{"compound": "Pd₅MgS", "space_group": "P4/mmm, tetragonal", "method": "r2SCAN meta-GGA", "formation energy per atom [eV per atom]": -0.45}